Simulation summary

crystal; symmetry; case; method; remark; result
Mg2SnO4; Pbam; -; r²SCAN; -; "upper limit of the phonon spectrum 734 cm-1; highest Γ-point LO phonon wavenumber 734 cm-1; DOS-weighted average phonon frequency ω_av 381 cm-1; T_D derived from the average phonon frequency 731 K; maximum phonon gap width Δω_max 0 cm-1; E_ZPE 70.9 meV/atom"
Pr4NS3Cl3; P63mc; -; r²SCAN; -; "stiffness coefficient c11 92.5 GPa; stiffness coefficient c12 51.9 GPa; stiffness coefficient c13 36.9 GPa; stiffness coefficient c33 121 GPa; stiffness coefficient c44 17.6 GPa"
trigonal BiMgTeO₆; P3̄1c; p-type carriers; r2SCAN with spin–orbit coupling; The undoped crystal's own electrons and holes change the coefficient by 10 μV/K or more up to 10²¹ per cm³ at 300 K, up to 10²¹ at 600 K and up to 10²¹ at 900 K, and the second set's often at heavier doping and lower temperature too. Those values hang on the overlap, and on giving electrons and holes the same relaxation time. r2SCAN can close a real gap. HSE06 gives these bands no gap; "maximum PF/τ at 300 K 7.0 ×10¹⁰ W/(m K² s); maximum PF/τ at 600 K 3.2 ×10¹⁰ W/(m K² s); maximum PF/τ at 900 K 1.7 ×10¹⁰ W/(m K² s)"
monoclinic Bi₂Se₃; P2₁/m; p-type carriers; r2SCAN with spin–orbit coupling; The undoped crystal's own electrons and holes change the coefficient by 10 μV/K or more up to 10¹⁹ per cm³ at 600 K and up to 10²⁰ at 900 K, and the second set's often at heavier doping and lower temperature too. Those values, of which some even have their sign reversed, hang on the gap, and on giving electrons and holes the same relaxation time. r2SCAN usually makes a gap too narrow. HSE06 gives these bands a gap of 0.62 eV; "thermoelectric power at 300 K and a carrier density of 1e+18 cm⁻³ 608 μV/K; thermoelectric power at 300 K and a carrier density of 1e+19 cm⁻³ 411 μV/K; thermoelectric power at 300 K and a carrier density of 1e+20 cm⁻³ 219 μV/K; thermoelectric power at 300 K and a carrier density of 1e+21 cm⁻³ 56 μV/K"
orthorhombic BaY₂MgO₅; Immm; -; r²SCAN; -; "average vibrational frequency of the barium atoms 94 cm-1; average vibrational frequency of the yttrium atoms 198 cm-1; average vibrational frequency of the magnesium atoms 363 cm-1; average vibrational frequency of the oxygen atoms 376 cm-1"
tetragonal ordered Mg₀.₅Zn₀.₅S; P4̄m2; 300 K; r²SCAN; -; "frequency at which the normalised accumulated lattice thermal conductivity for 100 nm crystallites reaches 50% 84 cm-1; frequency at which the normalised accumulated lattice thermal conductivity for 100 nm crystallites reaches 90% 158 cm-1"
orthorhombic CaAu₂SnS₄; I222; -; HSE06 with spin–orbit coupling; -; S (undoped, 900 K) -169 μV/K
orthorhombic Rb₃IO₅; Cmcm; n-type carriers; HSE06 with spin–orbit coupling; -; "thermoelectric power at 900 K and a carrier density of 1e+18 cm⁻³ -562 μV/K; thermoelectric power at 900 K and a carrier density of 1e+19 cm⁻³ -365 μV/K; thermoelectric power at 900 K and a carrier density of 1e+20 cm⁻³ -180 μV/K; thermoelectric power at 900 K and a carrier density of 1e+21 cm⁻³ -48 μV/K"